Simulation summary

## SnMoSe4 (Cm)
HSE06 results
remark: doubtful: it includes the strain energy of another functional's geometry
E_f: -0.24 eV per atom

## CaMnO2 (P4/mmm), on the lattice of CaFeO2
PBEsol+DMFT results
largest long-lived d-shell local moment in the paramagnetic state: 4.467 μ_B
largest unscreened (instantaneous) d-shell local moment: 4.532 μ_B

## ordered Hf2Fe2CuRhAl0.5In1.5 (Fmm2)
HSE06 results
average DOS within approximately ±0.4 eV of the Fermi level: 0.254 states/eV per atom
spin polarisation in the vicinity of the Fermi level: 11.26 %
largest atomic spin magnetic moment: 2.753 μ_B

## O8Pb3Sb2 (C2/m), ε_biax = +1.5% in the (001) plane
LDA results
orientationally averaged effective hole mass (harmonic average): 1.339 m_0

## Al6BiGa2P6Sb (Cm), at 1 GPa
LDA results
remark: doubtful: the average over energy may be far from the value at the Fermi level itself, and can even change the other way
average DOS within approximately ±0.4 eV of the Fermi level: 0.112 states/eV per atom

## RbK2P (P4/mmm), P4/mmm order with 33% unlike pairs
HSE06 results
remark: doubtful: it includes the strain energy of another functional's geometry
ΔE vs. Fm-3m order: 306.2 meV per atom

## 15R-zinc sulfide, ε_biax = +1.5% in the (0001) plane
r2SCAN results
effective mass of electrons: 0.19 m_0
experiment: unstrained ZnS (hexagonal (C6v)): electron mass 0.28 m_e (single crystal)

## Na2HgMnCl6 (R3)
rMS-RPBEl results
effective mass of electrons: 0.56 m_0

## ordered CaAlSi0.5Ge0.5O4F (C2)
HSE06 results
Debye temperature from elastic constants: 663.5 K

## Ba3MgO8Rh2 (P-3m1)
r2SCAN results
volume: 15.4 Å3/atom

## AuO2Sr (C2/m), ε_[010] = -1%, uniaxial
r2SCAN results
remark: doubtful
orientationally averaged effective hole mass (harmonic average): 1.437 m_0

## Ge5Nb2SiTa (C2)
HSE06 results
average DOS within approximately ±0.2 eV of the Fermi level: 0.308 states/eV per atom

## MnBPb (P21/m), spins up-up-down-down
r2SCAN results
magnetic moment: 0.00 Bohr magnetons per atom

## Al2C2Ta (C2/c)
r2SCAN results
average of the 4 shortest interatomic distances from the Al site: 2.132 angstrom

## PdIn5 (P4/mmm)
r2SCAN results
average DOS within approximately ±0.2 eV of the Fermi level: 0.363 states/eV per atom

## ordered Sn0.25Si0.25Ge0.5 (Amm2)
HSE06 results
remark: doubtful: it includes the strain energy of another functional's geometry
E_f: 0.07 eV per atom